With r²SCAN, we obtain for Ba3GeO5 (space group R3m) a 5p-projected electron count per Ba site in the occupied bands of 5.9, a DOS-weighted average of E − E_VBM over occupied Ba 5p states of -11.14 eV, a 4s-projected electron count per Ge site in the occupied bands of 0.5, a DOS-weighted average of E − E_VBM over occupied Ge 4s states of -6.57 eV, a 4p-projected electron count per Ge site in the occupied bands of 1.0 and a DOS-weighted average of E − E_VBM over occupied Ge 4p states of -3.83 eV.

With r²SCAN, we obtain for Au4LaBa (space group I-4m2) a 5d-projected electron count per Au site in the occupied bands of 9.7 and an occupied Au 5d band center relative to the Fermi level of -4.59 eV.

With r2SCAN+rVV10, we obtain for VP2H8Br6 (space group I4/m) a 4p-projected electron count per Br site in the occupied bands of 5.4 and a DOS-weighted average of E − E_VBM over occupied Br 4p states of -1.75 eV.

Calculations on EuK4Ge2Se6 (space group C2) with r2SCAN+rVV10 yield a 3p-projected electron count per K site in the occupied bands of 6.0, a DOS-weighted average of E − E_VBM over occupied K 3p states of -15.05 eV, a 5d-projected electron count per Eu site in the occupied bands of 1.3, a 4f-projected electron count per Eu site in the occupied bands of 6.9, a DOS-weighted average of E − E_VBM over occupied Eu 4f states of -0.05 eV and a 4s-projected electron count per Ge site in the occupied bands of 1.3.

Calculations on C4H5AgN4S2 (space group P-1) with r2SCAN+rVV10 yield a 4d-projected electron count per Ag site in the occupied bands of 9.9, a DOS-weighted average of E − E_VBM over occupied Ag 4d states of -2.58 eV, a 2p-projected electron count per C site in the occupied bands of 2.3, a DOS-weighted average of E − E_VBM over occupied C 2p states of -5.77 eV, a 2p-projected electron count per N site in the occupied bands of 3.2 and a DOS-weighted average of E − E_VBM over occupied N 2p states of -5.22 eV.

With r²SCAN, we obtain for La2Pd3AlSn4 (space group P-4m2) a 3p-projected electron count per Al site in the occupied bands of 2.1, an occupied Al 3p band center relative to the Fermi level of -3.80 eV, a 5s-projected electron count per Sn site in the occupied bands of 1.3, an occupied Sn 5s band center relative to the Fermi level of -7.83 eV, a 5p-projected electron count per Sn site in the occupied bands of 2.8 and an occupied Sn 5p band center relative to the Fermi level of -3.05 eV.

With r²SCAN, we obtain for Al3CuPd2Y3 (space group P-62m) a 3p-projected electron count per Al site in the occupied bands of 2.4 and an occupied Al 3p band center relative to the Fermi level of -2.59 eV.

With r2SCAN+rVV10, we obtain for AuY2KTe4 (space group Cmcm) a 3p-projected electron count per K site in the occupied bands of 6.0, a DOS-weighted average of E − E_VBM over occupied K 3p states of -14.18 eV, a 4d-projected electron count per Y site in the occupied bands of 1.9, a 5d-projected electron count per Au site in the occupied bands of 9.8, a DOS-weighted average of E − E_VBM over occupied Au 5d states of -4.29 eV and a 5s-projected electron count per Te site in the occupied bands of 1.7.

Calculations on C14H14BrNO (space group P-1) with r2SCAN+rVV10 yield a 2p-projected electron count per N site in the occupied bands of 2.8, a DOS-weighted average of E − E_VBM over occupied N 2p states of -7.18 eV, a 4p-projected electron count per Br site in the occupied bands of 5.7 and a DOS-weighted average of E − E_VBM over occupied Br 4p states of -0.59 eV.

Calculations on AlCuNi2 (space group Fm-3m) with r²SCAN yield a 3d-projected electron count per Ni site in the occupied bands of 9.0, an occupied Ni 3d band center relative to the Fermi level of -2.09 eV, a 3d-projected electron count per Cu site in the occupied bands of 9.7, an occupied Cu 3d band center relative to the Fermi level of -3.19 eV, a 3p-projected electron count per Al site in the occupied bands of 2.6 and an occupied Al 3p band center relative to the Fermi level of -4.15 eV.

With r2SCAN+rVV10, we obtain for CrCe2Tl3Se6 (space group C2/m) a 3d-projected electron count per Cr site in the occupied bands of 4.6, an occupied Cr 3d band center relative to the Fermi level of -2.78 eV, a 4p-projected electron count per Se site in the occupied bands of 4.6 and an occupied Se 4p band center relative to the Fermi level of -2.89 eV.

Calculations on BiLiFr2I6 (space group Fm-3m) with r2SCAN+rVV10 yield a 6s-projected electron count per Bi site in the occupied bands of 2.0, a DOS-weighted average of E − E_VBM over occupied Bi 6s states of -10.12 eV, a 6p-projected electron count per Bi site in the occupied bands of 2.3, a 5p-projected electron count per I site in the occupied bands of 5.5 and a DOS-weighted average of E − E_VBM over occupied I 5p states of -1.17 eV.

Calculations on NpCaK2Se4 (space group P2/m) with r2SCAN+rVV10 yield a 3p-projected electron count per K site in the occupied bands of 6.0, a DOS-weighted average of E − E_VBM over occupied K 3p states of -13.23 eV, a 6d-projected electron count per Np site in the occupied bands of 2.3, a 5f-projected electron count per Np site in the occupied bands of 3.9, a DOS-weighted average of E − E_VBM over occupied Np 5f states of -0.78 eV and a 4p-projected electron count per Se site in the occupied bands of 4.9.

With r²SCAN, we obtain for ZnLiRb2F6 (space group R-3m) a 4p-projected electron count per Rb site in the occupied bands of 6.0, an occupied Rb 4p band center relative to the Fermi level of -7.02 eV, a 3d-projected electron count per Zn site in the occupied bands of 9.7, an occupied Zn 3d band center relative to the Fermi level of -4.59 eV, a 2p-projected electron count per F site in the occupied bands of 5.7 and an occupied F 2p band center relative to the Fermi level of -1.74 eV.

Calculations on Ti2Mn2Ir2ZnAl (space group P-4m2) with r²SCAN yield a 3d-projected electron count per Ti site in the occupied bands of 3.0, an occupied Ti 3d band center relative to the Fermi level of -2.30 eV, a 3d-projected electron count per Mn site in the occupied bands of 5.6, an occupied Mn 3d band center relative to the Fermi level of -3.05 eV, a 5d-projected electron count per Ir site in the occupied bands of 8.1 and an occupied Ir 5d band center relative to the Fermi level of -3.32 eV.

With r²SCAN, we obtain for GaIn4RhY (space group P4/mmm) a 4d-projected electron count per Y site in the occupied bands of 2.4, an occupied Y 4d band center relative to the Fermi level of -2.52 eV, a 4d-projected electron count per Rh site in the occupied bands of 8.5, an occupied Rh 4d band center relative to the Fermi level of -2.67 eV, a 5s-projected electron count per In site in the occupied bands of 1.1 and an occupied In 5s band center relative to the Fermi level of -6.03 eV.

Calculations on C26H30Cl2F2N4O2Pd (space group P-1) with r2SCAN+rVV10 yield a 2p-projected electron count per C site in the occupied bands of 2.7, a DOS-weighted average of E − E_VBM over occupied C 2p states of -4.93 eV, a 2p-projected electron count per O site in the occupied bands of 4.6, a DOS-weighted average of E − E_VBM over occupied O 2p states of -3.30 eV, a 3p-projected electron count per Cl site in the occupied bands of 5.5 and a DOS-weighted average of E − E_VBM over occupied Cl 3p states of -1.67 eV.

Calculations on Ga2ScLa2 (space group C2/m) with r²SCAN yield a 5d-projected electron count per La site in the occupied bands of 2.1, an occupied La 5d band center relative to the Fermi level of -1.22 eV, a 4f-projected electron count per La site in the occupied bands of 0.1, an occupied La 4f band center relative to the Fermi level of -0.78 eV, a 3d-projected electron count per Sc site in the occupied bands of 1.6 and an occupied Sc 3d band center relative to the Fermi level of -1.02 eV.

With r²SCAN, we obtain for Na3PaU2S6 (space group C2/m) a 3p-projected electron count per S site in the occupied bands of 4.6 and an occupied S 3p band center relative to the Fermi level of -4.22 eV.

Calculations on Ga2ZnSrSi (space group Imm2) with r²SCAN yield a 3d-projected electron count per Zn site in the occupied bands of 10, an occupied Zn 3d band center relative to the Fermi level of -7.74 eV, a 4s-projected electron count per Ga site in the occupied bands of 1.2, an occupied Ga 4s band center relative to the Fermi level of -7.02 eV, a 4p-projected electron count per Ga site in the occupied bands of 2.6 and an occupied Ga 4p band center relative to the Fermi level of -3.56 eV.

Calculations on Sn2CeNa3Se6 (space group C2/m) with r2SCAN+rVV10 yield a 4p-projected electron count per Se site in the occupied bands of 4.7 and an occupied Se 4p band center relative to the Fermi level of -2.48 eV.

With r²SCAN, we obtain for GaZn2Ca (space group Amm2) a 3d-projected electron count per Zn site in the occupied bands of 10, an occupied Zn 3d band center relative to the Fermi level of -7.40 eV, a 4s-projected electron count per Ga site in the occupied bands of 1.5, an occupied Ga 4s band center relative to the Fermi level of -6.22 eV, a 4p-projected electron count per Ga site in the occupied bands of 3.2 and an occupied Ga 4p band center relative to the Fermi level of -2.54 eV.

Calculations on C3H7N2O4PS (space group P21/c) with r2SCAN+rVV10 yield a 2p-projected electron count per O site in the occupied bands of 5.0, a DOS-weighted average of E − E_VBM over occupied O 2p states of -3.79 eV, a 2p-projected electron count per N site in the occupied bands of 3.8, a DOS-weighted average of E − E_VBM over occupied N 2p states of -6.17 eV, a 3p-projected electron count per S site in the occupied bands of 3.8 and a DOS-weighted average of E − E_VBM over occupied S 3p states of -3.75 eV.

Calculations on Zn3Ni2Gd4 (space group P2/m) with r²SCAN yield a 5d-projected electron count per Gd site in the occupied bands of 2.6, an occupied Gd 5d band center relative to the Fermi level of -1.99 eV, a 4f-projected electron count per Gd site in the occupied bands of 7.1, an occupied Gd 4f band center relative to the Fermi level of -5.29 eV, a 3d-projected electron count per Ni site in the occupied bands of 8.9 and an occupied Ni 3d band center relative to the Fermi level of -2.05 eV.

Calculations on MoAl5 (space group P321) with r²SCAN yield a 4d-projected electron count per Mo site in the occupied bands of 5.8, an occupied Mo 4d band center relative to the Fermi level of -2.33 eV, a 3p-projected electron count per Al site in the occupied bands of 2.1 and an occupied Al 3p band center relative to the Fermi level of -4.50 eV.

With r²SCAN, we obtain for TiZnTeO6 (space group P-31c) a 3d-projected electron count per Zn site in the occupied bands of 10, a DOS-weighted average of E − E_VBM over occupied Zn 3d states of -3.96 eV, a 3d-projected electron count per Ti site in the occupied bands of 1.9, a DOS-weighted average of E − E_VBM over occupied Ti 3d states of -2.99 eV, a 5s-projected electron count per Te site in the occupied bands of 0.7 and a DOS-weighted average of E − E_VBM over occupied Te 5s states of -9.19 eV.

With r²SCAN, we obtain for La3Ni7Ru2 (space group R-3m) a 4d-projected electron count per Ru site in the occupied bands of 7.3 and an occupied Ru 4d band center relative to the Fermi level of -2.67 eV.

With r²SCAN, we obtain for Mn2ScCP (space group Cmcm) a 3d-projected electron count per Sc site in the occupied bands of 1.8, a 3d-projected electron count per Mn site in the occupied bands of 5.8, an occupied Mn 3d band center relative to the Fermi level of -2.71 eV, a 2p-projected electron count per C site in the occupied bands of 3.4, an occupied C 2p band center relative to the Fermi level of -3.62 eV and a 3p-projected electron count per P site in the occupied bands of 3.9.

With r²SCAN, we obtain for TaRh2Ge (space group I4/mmm) a 4d-projected electron count per Rh site in the occupied bands of 8.3, an occupied Rh 4d band center relative to the Fermi level of -3.31 eV, a 5d-projected electron count per Ta site in the occupied bands of 3.9, an occupied Ta 5d band center relative to the Fermi level of -3.59 eV, a 4s-projected electron count per Ge site in the occupied bands of 1.3 and an occupied Ge 4s band center relative to the Fermi level of -10.17 eV.

With r2SCAN+rVV10, we obtain for Pd3Ba2As2 (space group P21/c) a 4p-projected electron count per As site in the occupied bands of 4.1 and an occupied As 4p band center relative to the Fermi level of -3.26 eV.

With r²SCAN, we obtain for CaGeIrO5 (space group C2/c) a 4s-projected electron count per Ge site in the occupied bands of 0.5, a DOS-weighted average of E − E_VBM over occupied Ge 4s states of -8.84 eV, a 4p-projected electron count per Ge site in the occupied bands of 1.0, a DOS-weighted average of E − E_VBM over occupied Ge 4p states of -5.89 eV, a 5d-projected electron count per Ir site in the occupied bands of 6.7 and a DOS-weighted average of E − E_VBM over occupied Ir 5d states of -3.19 eV.

Calculations on Mn4VNb3 (space group P4/mmm) with r²SCAN yield a 4d-projected electron count per Nb site in the occupied bands of 4.3, an occupied Nb 4d band center relative to the Fermi level of -2.64 eV, a 3d-projected electron count per V site in the occupied bands of 3.9, an occupied V 3d band center relative to the Fermi level of -1.85 eV, a 3d-projected electron count per Mn site in the occupied bands of 5.8 and an occupied Mn 3d band center relative to the Fermi level of -2.18 eV.